First-principles data

Formula	Symmetry	System	Method	Lowest optical phonon at the zone centre (negative if imaginary) [cm⁻¹]
Zn<sub>5</sub>S<sub>3</sub>Te<sub>2</sub>	C2	uniaxially strained by +3% along [010]	r2SCAN meta-GGA	75.86
TiGaB	P-6m2	+0.5% biaxial strain in the (0001) plane	r2SCAN meta-GGA	95.44
Al<sub>2</sub>RhRu<sub>2</sub>Ti	P4mm	-	PET-OMat-S (machine-learned potential)	113.3
Zr<sub>4</sub>CN<sub>3</sub>	R-3m	P = 3 GPa	r2SCAN meta-GGA	124.7